First-principles data

We ran r²SCAN+rVV10 on clean TiN(100) with adsorbed GaCl<sub>3</sub> (molecular adsorption, coverage 0.86 nm⁻²) (remark: partly dissociated, with a bond stretched by over 18%; at best metastable, as a reacted form is lower in r2SCAN+rVV10) and found that its shortest bond from adsorbate Ga to surface Ti is 2.98 Å, its shortest bond from adsorbate Cl to surface Ti is 2.44 Å and its largest change in Ga-Cl bond length on adsorption is 0.547 Å.